Computed values

| Crystal | Symmetry | System | Functional | Remark | Result | measured |
|---|---|---|---|---|---|---|
| astatine | Cmce | nanosheet, 4-layer stack | HSE06+D3 | - | cleaving energy 0.16 J/m² | - |
| PdNiZn₅ intermetallic | P4/mmm | Au_Zn (14-fold site), 1-in-20 replacement | r²SCAN | - | DOS near EF (about ±0.4 eV) 0.346 states/eV per atom | - |
| Y₃Cu₃Al₂In intermetallic | Amm2 | - | GGA-PBEsol | doubtful: the reference from which the result counts may be unsound | excess enthalpy over a mechanical mixture of P-62m YCuIn and P-62m YCuAl 1.286 meV per atom | - |
| hafnium ruthenium platinum silicide (HfRuPtSi₂) | I-4m2 | (100) slab, 5.9 Å thick | r²SCAN | - | mean distance to the closest neighbouring atom 2.442 Å; separation of the film's two opposite outermost atomic planes 4.445 Å; minimum nearest-neighbour distance 2.322 Å | - |
| Co₂PtNi₃ intermetallic | C2/m | neutral Va_Co (next to 6 Co and 6 Ni), calculated in a cell of 36 atoms | GGA-PBEsol | - | mean radial shift ⟨Δr⟩ of the defect's first neighbours (negative if inward) -0.001 Å; largest displacement magnitude among host-lattice atoms 0.038 Å | - |
| Na2LiRhH6 | Fm-3m | - | PBEsol+DMFT | - | maximum long-time d-shell magnetic moment in the paramagnetic phase 0.000 μB; maximum instantaneous local moment of a d shell 1.046 μB | - |
| Cu3SbS4 | Pmn21 | W substituting for Sb, 1 in 4 | r2SCAN+SOC | - | DOS near EF (about ±0.4 eV) 0.282 states/eV per atom | - |
| HfNb2VC4 | I4/mmm | (100) surface, 11.1 Å film | GGA-PBEsol | - | DOS near EF (about ±0.2 eV) 0.475 states/eV per atom | - |
| Sc₂C₃N₆ | C2/m | neutral Va_N (site 2 of 3), calculated in a cell of 33 atoms | r²SCAN | - | calculated largest eigenvalue gap in the neighborhood of the Fermi level 2.114 eV; calculated HOMO-LUMO gap 0.000 eV | - |
| Hf₂Ni₃Cu₄ intermetallic | C2/m | (001) slab, 12.0 Å thick | r²SCAN | - | DOS near EF (about ±0.2 eV) 0.492 states/eV per atom | - |
| Ti₃Ni₃Ge₂Si | P-62m | - | r²SCAN | - | lattice parameter a 6.175 Å; c-axis length 3.657 Å; mass density 6.780 g/cm³; mean distance to the closest neighbouring atom 2.441 Å; minimum nearest-neighbour distance 2.359 Å | - |
| Mg₂Sc₂Pd₃Pt₉ intermetallic | I4/mmm | - | HSE | - | calculated VBM–CBM gap 0.00 eV | - |
| zirconium indium nitride (Zr₄In₂N) | I4₁/amd | (101) slab, 8.7 Å thick | r²SCAN | - | DOS near EF (about ±0.2 eV) 0.844 states/eV per atom | - |
| magnesium copper tin telluride (MgCu₂SnTe₄) | I-42m | Nb_Sn, 1-in-4 replacement | r²SCAN | - | lattice parameter a 6.229 Å; c-axis length 12.30 Å; doped-site bond distance d_avg, averaged over the 4 nearest neighbours 2.694 Å; atomic volume change ΔΩ/Ω0 -0.531 % | - |
| Sr₃AsBi | Pmmn | (100) slab, 9.6 Å thick | HSE | - | E_surf 0.68 J/m² | - |
| scandium niobate | Cmmm | - | GGA-PBEsol | - | direction-averaged hole mass mh (harmonic mean) 2.072 m0; frequency of the highest optical mode at Γ in the computed cell 794.8 cm⁻¹ | - |
| NbV2Mo | P4/mmm | - | GGA-PBEsol | - | elastic Debye temperature θD 251.1 K | - |
| YPdBC | P4/nmm | neutral B-on-C antisite, 32-atom cell, from the pure elements | GGA-PBEsol | - | defect formation enthalpy ΔHf 1.20 eV | - |
| LiCu₈ intermetallic | C2/m | - | OFR2 | - | DOS near EF (about ±0.4 eV) 0.296 states/eV per atom | - |
| tantalum niobium vanadium carbide (Ta₂Nb₃VC₃) | P3m1 | - | LDA | - | DOS near EF (about ±0.4 eV) 0.494 states/eV per atom | - |
| Sr₂InSn intermetallic | Fm-3m | (110) slab, 5.6 Å thick | vdW-DF-cx | - | WF 2.93 eV | - |
| Rb | I4/mmm | (001) surface, 10.7 Å film | HISS | - | WF 2.12 eV | Rb (phase not stated): work function 2.16 eV (polycrystal, averaged literature data) |
| Mg4La2NiAu | Amm2 | neutral La interstitial, 32-atom cell, from the pure elements | GGA-PBEsol | - | defect formation enthalpy ΔHf 2.27 eV | - |
| AgBi₃O₄Br₂ | Amm2 | (110) slab, 5.9 Å thick | vdW-DF3-opt1 | - | ionization potential 5.32 eV | - |
| calcium platinum arsenide (CaPtAs) | P-6m2 | Sr_Ca, dopant: Sr, 12.5% | r²SCAN | doubtful: the k-mesh, or the interpolation on it, may be too coarse | lattice parameter a 4.214 Å; c-axis length 4.255 Å; doped-site bond distance d_avg, averaged over the 12 nearest neighbours 3.261 Å; atomic volume change ΔΩ/Ω0 2.011 % | - |
| B3 beryllium telluride | - | Ru_Be, 1-in-27 replacement | r2SCAN+rVV10 | - | M_tot per cell 2 μB; highest spin magnetic moment among all atomic sites 1.367 μB | - |
| Ti₃Si₅Ge | C2 | - | HISS | - | DOS near EF (about ±0.4 eV) 0.291 states/eV per atom; excess enthalpy over a mechanical mixture of P6222 TiSi₂ and P6222 TiGe₂ 11.50 meV per atom | - |
| cesium cadmium hydride (Cs₃CdH₅) | I4/mcm | neutral Va_Cd, calculated in a cell of 36 atoms | HSE | - | mean radial shift ⟨Δr⟩ of the defect's first neighbours (negative if inward) -0.396 Å; largest displacement magnitude among host-lattice atoms 2.217 Å | - |
| Sc₈BiSbSe₆ | Cmmm | - | HSE12 | - | DOS near EF (about ±0.4 eV) 0.398 states/eV per atom | - |
| Ca4PoTe3 | Pm-3m | - | GAM | - | speed of sound (longitudinal, polycrystalline) 3.625 km/s; polycrystalline shear wave velocity 2.131 km/s; elastic Debye temperature θD 214.7 K | - |
| Nb₄GaTe₆Se₂ | Imm2 | - | HLE17 | - | DOS near EF (about ±0.4 eV) 0.511 states/eV per atom | - |
| Fe2Si | P-3m1 | - | BEEF-vdW | - | DOS near EF (about ±0.4 eV) 0.670 states/eV per atom; spin polarization near the Fermi level 25.15 %; highest spin magnetic moment among all atomic sites 2.590 μB | - |